DFT results

## InGa₃P₂As₂(010) in Cm, no. 8, film 4.0 angstroms in thickness
PET-OMAD-S (machine-learned potential) results
surface energy σ: 0.60 J m-2

## Sc3Cu3SiGe2 in P-62m, (10-10) surface, 16.7 Å film
r²SCAN results
surface energy σ: 1.78 J m-2

## TiTaCN(112̄0) in R3m, no. 160, film 4.6 angstroms in thickness
optB88-vdW results
remark: doubtful: it includes the strain energy of another functional's geometry
surface energy σ: 3.42 J m-2

## L12 YPd₃(111) in Pm3̄m, no. 221, film 11.7 angstroms in thickness
sX-LDA results
remark: doubtful: it includes the strain energy of another functional's geometry
surface energy σ: 1.49 J m-2

## Mg₂Pt₄Pd₂B(101) in I4/mmm, no. 139, film 9.3 angstroms in thickness
r²SCAN results
surface energy σ: 1.70 J m-2

## Sr₂SnS₃(001) in C2/c, no. 15, film 11.9 angstroms in thickness
PET-MAD-S 1.6 (machine-learned potential) results
surface energy σ: 0.46 J m-2

## Cs₂PdHgCl₆(100) in I4/mmm, no. 139, film 14.8 angstroms in thickness
r²SCAN results
surface energy σ: 0.20 J m-2

## Ag₂TlAsS₄(100) in I222, no. 23, film 10.0 angstroms in thickness
rSCAN results
remark: doubtful: it includes the strain energy of another functional's geometry
surface energy σ: 0.22 J m-2

## Nb₃Pd(010) in Cmmm, no. 65, film 4.4 angstroms in thickness
CHGNet 0.3.0 (machine-learned potential) results
surface energy σ: 1.53 J m-2

## La₃Zn₂Al(110) in P4/mmm, no. 123, film 5.2 angstroms in thickness
r²SCAN results
surface energy σ: 0.85 J m-2

## NbMo₆(101̄0) in R3̄, no. 148, film 10.2 angstroms in thickness
HSE12s results
remark: doubtful: it includes the strain energy of another functional's geometry
surface energy σ: 3.38 J m-2

## Rb₂NbO₃F(100) in I4mm, no. 107, film 10.0 angstroms in thickness
LDA results
remark: doubtful: it includes the strain energy of another functional's geometry
surface energy σ: 0.86 J m-2

## YHfSb(100) in P4/nmm, no. 129, film 8.5 angstroms in thickness
PET-OMat-S (machine-learned potential) results
surface energy σ: 1.25 J m-2

## PdNi₂B(001) in Cmcm, no. 63, film 13.3 angstroms in thickness
r²SCAN results
surface energy σ: 2.20 J m-2

## Ti3B3N in Cmcm, (001) surface, 6.0 Å film
HISS results
remark: doubtful: it includes the strain energy of another functional's geometry
surface energy σ: 3.65 J m-2

## MnNiSn(110) in F4̄3m, no. 216, film 8.2 angstroms in thickness
GGA-PBEsol results
surface energy σ: 1.55 J m-2

## Rb2Au2SeTe in Amm2, (010) surface, 14.0 Å film
HSE results
remark: doubtful: the cells may differ in a second way, such as a distortion that only some of them made, so their differences needn't come from the stated change
surface energy σ: 0.13 J m-2

## AgCu₆(110) in Immm, no. 71, film 6.3 angstroms in thickness
r2SCAN+SOC results
remark: doubtful: it includes the strain energy of another functional's geometry
surface energy σ: 1.39 J m-2

## FePt₄Ni₃(100) in I4/mmm, no. 139, film 3.8 angstroms in thickness
r²SCAN results
surface energy σ: 2.29 J m-2

## GaAl₂PSb₂(010) in Cm, no. 8, film 4.2 angstroms in thickness
LDA results
remark: doubtful: it includes the strain energy of another functional's geometry
surface energy σ: 0.66 J m-2

## TiTa₅W₆(001) in Immm, no. 71, film 13.6 angstroms in thickness
HSE results
remark: doubtful: it includes the strain energy of another functional's geometry
surface energy σ: 3.12 J m-2

## SnGe₄S₄Te(112̄0) in R3m, no. 160, film 5.8 angstroms in thickness
PET-OMAD-S (machine-learned potential) results
surface energy σ: 0.46 J m-2

## ScAl₂Si₂(0001) in P3̄m1, no. 164, film 12.3 angstroms in thickness
SCAN+rVV10 results
remark: doubtful: it includes the strain energy of another functional's geometry
surface energy σ: 1.10 J m-2

## BaZn₂AlSn(100) in I4mm, no. 107, film 4.6 angstroms in thickness
GGA-PBEsol results
surface energy σ: 0.82 J m-2